Computed values

Ca2FeSbO6 in P21/c, neutral Fe-on-Ca antisite, 40-atom cell by r²SCAN+rVV10 (remark: not the ground state) => net spin moment of the cell 24 μB, largest spin moment on one atom 4.047 μB
Y3MnAlS7 in P63, hexagonal, P_{S} (site 3 of 3), 1-in-14 replacement by N12 (remark: not the ground state; doubtful: the moment doesn't fit the electron count, so bands are partly filled on this k-mesh) => net spin moment of the cell 8.498 μB, largest spin moment on one atom 3.689 μB
wurtzite-derived Mg2PN3, Au_{P}, 1-in-6 replacement by HLE16 (remark: doubtful: the moment doesn't fit the electron count, so bands are partly filled on this k-mesh) => net spin moment of the cell 2.761 μB, largest spin moment on one atom 0.532 μB
chromium(V) fluoride (CrF5) in C2/c, monoclinic, neutral V_{F} (site 3 of 3), simulation box of 36 atoms by r²SCAN => net spin moment of the cell 7 μB, largest spin moment on one atom 1.554 μB
wurtzite CdS in P63mc, Ti substituting for Cd, 25% Ti by TASK => net spin moment of the cell 2 μB, largest spin moment on one atom 1.454 μB
Co3Se4O10Cl2 in C2/m, neutral H interstitial, 38-atom cell by r²SCAN => net spin moment of the cell 17 μB, largest spin moment on one atom 2.624 μB
RbErO2 in R-3m, rhombohedral, Zr_{Er}, 1-in-7 replacement by r²SCAN => net spin moment of the cell 17 μB, largest spin moment on one atom 2.774 μB
plutonium(III) chloride (PuCl3) in P63/m, hexagonal, neutral V_{Pu}, simulation box of 24 atoms by HSE => net spin moment of the cell 22 μB, largest spin moment on one atom 4.420 μB